Crystal & Symmetry & Case & Functional & V/N [Å3/atom] \\
\hline
rhombohedral In3AlSbAs3 & R3m & - & PET-OMat-S (machine-learned potential) & 30 \\
SrCaCdAsSb & Cmc21 & - & SevenNet-0+D3(BJ) (machine-learned potential) & 28 \\
stannite Cu2CdSnS4 & I-42m & uniaxial strain ε = +2.4% along [001] & PBE0 & 22 \\
tetragonal V2S & P4/nmm & - & rVV10 & 15 \\